formula, space group, system, method, remark, electron affinity [eV]
Hf₂S₁₀SnTi₂, No. 12, "atomically thin sheet, 2 layers", HSE06+D3(BJ), -, 5.47
B₂Ba₂CaS₆, No. 12, "(100) slab, 14.9 Å film", PBEsol+D3, -, 2.30
BiLuO₄, No. 15, "(010) slab, 5.5 Å film", PBEsol+D3(BJ), -, 5.69
In₂N₅Sc₂Y, No. 139, "(110) slab, 7.0 Å film", r²SCAN, -, 3.26
Sc2SbBi, Pbcm, "(010) surface, 3.6 Å film", r²SCAN, -, 4.68
α-NaS₂Sb, -, "(001) slab, 8.5 Å film", PBEsol+D3, -, 3.89
O₃SnZr, No. 148, "atomically thin sheet, 2 layers", rVV10, -, 2.76
SnGe4S4Te, R3m, "(11-20) surface, 5.8 Å film", PBEsol, -, 4.18
Hg₂InRbTe₄, No. 23, "(010) slab, 13.2 Å film", mTASK, -, 3.04
GeSnTe₂, No. 160, "atomically thin sheet, 1 layer", HSE06, doubtful, 4.26
KP₂RbZn₂, No. 164, "(112̄0) slab, 10.1 Å film", r2SCAN+rVV10, -, 2.32
BrF₆HgP, No. 1, "atomically thin sheet, 2 layers", LDA, doubtful, 10.09